Computed values

We ran PBEsol on Al<sub>5</sub>NiWTi in P2 and found that its DOS within ~0.2 eV of E<sub>F</sub> is 0.600 states/eV per atom.
We ran r2SCAN on Pd<sub>4</sub>Mo in I4/m and found that its DOS within ~0.2 eV of E<sub>F</sub> is 0.797 states/eV per atom.
We ran SevenNet-0 (machine-learned potential) on RbCuInF6 (rubidium copper indium fluoride) in P-31c and found that its highest zone-center phonon frequency of the computed cell is 428.1 cm-1 and its total-energy difference E − E(ordered P312) is -0.010 meV/atom.
When C<sub>6</sub>H<sub>3</sub>Cl<sub>3</sub> in C2/c is calculated with HSE06+D3, the shortest H–X distance (X in the first shell) is 1.081 Å and the distance from H to its farthest first-shell neighbor is 1.082 Å.
When W<sub>4</sub>V<sub>5</sub> in P-3m1 is calculated with PET-OMat-S (machine-learned potential), the C44 is 63.05 GPa, the ν<sub>H</sub> is 0.391, the longitudinal wave speed c<sub>L</sub> in a polycrystal is 4.868 km s⁻¹, the transverse sound velocity v<sub>t</sub> of the polycrystalline aggregate is 2.062 km s⁻¹ and the Debye temperature (elastic) is 284.2 K.
We ran r2SCAN on Sn<sub>3</sub>La<sub>6</sub>N<sub>2</sub> in I4/mmm and found that its heat of formation is -1.19 eV per atom.
When MoFe<sub>2</sub> in P6<sub>3</sub>/mmc is calculated with PBEsol (remark: doubtful: the average over energy may be far from the value at the Fermi level itself, and can even change the other way), the DOS within ~0.4 eV of E<sub>F</sub> is 1.230 states/eV per atom.
When WSe<sub>3</sub> in P4/mbm is calculated with HSE06, the calculated min. direct gap is 1.217 eV.
When CH<sub>7</sub>P<sub>7</sub>O<sub>4</sub> in Pc is calculated with r2SCAN, the hole eff. mass (directional harmonic avg.) is 1.515 m0.
We ran PBEsol+DMFT on Pt<sub>5</sub>Cr in P4/mmm (under biaxial strain of +1% in the (001) plane, other dimensions fixed) and found that its highest long-lived on-site d-electron moment in the paramagnetic (PM) phase is 1.465 μ_B, its largest equal-time local magnetic moment of any d shell is 2.521 μ_B and its mass enhancement factor is 1.550.
When Cu2MoI6 in R-3 is calculated with r2SCAN+rVV10, the DOS within ~0.2 eV of E<sub>F</sub> is 0.648 states/eV per atom, the spin polarization near the Fermi level is 82.65 % and the maximum atom-resolved spin moment is 2.197 μ_B.
We ran PBEsol on Be<sub>2</sub>Hg<sub>3</sub>Se<sub>4</sub>Te in Imm2 (at the lattice parameters of Cd<sub>3</sub>Be<sub>2</sub>Se<sub>4</sub>Te) and found that its DOS within ~0.2 eV of E<sub>F</sub> is 0.028 states/eV per atom.
We ran LDA on WMnPb<sub>2</sub>O<sub>6</sub> in C2/m (parallel spin alignment) and found that its atomic volume is 12.5 Å^3/atom.
When Ga<sub>4</sub>InP<sub>3</sub>Sb<sub>2</sub> in Imm2 is calculated with PBEsol0, the calculated min. direct gap is 1.323 eV.
We ran PBEsol on VRu7 in Fm-3m (remark: doubtful) and found that its DOS within ~0.2 eV of E<sub>F</sub> is 0.993 states/eV per atom.
When GaAlCuY in Cmc2<sub>1</sub> is calculated with PBEsol (remark: without LO-TO splitting), the highest Γ-point phonon frequency is 323 cm-1.
We ran PBEsol on PbCoGdSi<sub>2</sub> in Aem2 (external pressure of 2.5 GPa) and found that its a-axis length is 6.219 Å, its lattice parameter b is 6.048 Å, its unit cell dimension c is 9.618 Å, its density is 8.804 g/cm^3, its mean NN distance is 2.391 Å and its shortest Gd–X distance (X in the first shell) is 2.877 Å.
We ran rev-vdW-DF2 on Mg2Al2Se5 in P-3m1 (at 1 GPa) and found that its hole eff. mass (directional harmonic avg.) is 0.599 m0.
When Ta<sub>3</sub>Pb<sub>4</sub>NaO<sub>12</sub> in Im-3m is calculated with MN12-SX, the calculated band gap is 3.63 eV.
We ran PBEsol on CoFePd<sub>2</sub> in Imm2 (at the lattice parameters of Mn<sub>2</sub>FeCo) and found that its DOS within ~0.2 eV of E<sub>F</sub> is 1.064 states/eV per atom, its ⟨v<sub>F</sub>⟩ is 2.317 10⁵ m/s, its spin polarization near the Fermi level is -36.53 %, its maximum atom-resolved spin moment is 2.621 μ_B, its MAE (positive for easy axis) is -0.079 meV/atom and its K<sub>u</sub> is -1.177 MJ/m³.
We ran r2SCAN on ZrCuLa<sub>3</sub>S<sub>7</sub> in P6<sub>3</sub> ((10-10)-plane biaxial strain: -1.2%) and found that its hole eff. mass (directional harmonic avg.) is 1.504 m0, its strain energy is 1.833 meV/atom and its average in-plane stress (tensile positive) is -1.022 GPa.
We ran rVV10 on SiH<sub>3</sub>Br in Cmc2<sub>1</sub> and found that its heat of formation is -0.30 eV per atom.
We ran r2SCAN+rVV10 on SiGe3N4O2 in P1 (+4.5% biaxial strain in the (001) plane, other dimensions held) and found that its m<sub>e</sub>* is 0.32 m0.
When In<sub>2</sub>AgPt<sub>3</sub> in P4/mmm is calculated with r2SCAN, the atomic volume is 17.2 Å^3/atom.
We ran r2SCAN on Mg<sub>2</sub>SnCd<sub>2</sub>Se<sub>5</sub> in I4mm and found that its atomic volume is 23.0 Å^3/atom.
When a two-dimensional structure of ScGeBiTe<sub>4</sub> (in-plane ε<sub>xx</sub> = ε<sub>yy</sub> = +0.75%) is calculated with HSEsol (remark: doubtful), the electron affinity is 5.05 eV.
When YbFe2Ge2 in I4/mmm (no spin) is calculated with BLYP (remark: doubtful: it includes the strain energy of another functional's geometry), the ΔE relative to the FM-initialized calculation is 98.47 meV per Fe atom.
When LuOBr in Pmmn is calculated with rVV10, the shear modulus (VRH average) is 20.86 GPa, the E<sub>VRH</sub> is 52.51 GPa and the ν<sub>H</sub> is 0.259.
We ran PBEsol on calcite-type InBO3 in R-3c (-1% uniaxial strain along [1-100]) and found that its m<sub>e</sub>* is 0.44 m0.
We ran r2SCAN+SOC on CsTlTcFCl5 in P42mc and found that its heat of formation is -1.43 eV per atom.
We ran TPSS on BiSnTe<sub>3</sub> in P2<sub>1</sub>/m and found that its DOS within ~0.2 eV of E<sub>F</sub> is 0.421 states/eV per atom.
We ran r2SCAN on okayamalite (Ca<sub>2</sub>B<sub>2</sub>SiO<sub>7</sub>) and found that its m<sub>e</sub>* is 0.58 m0.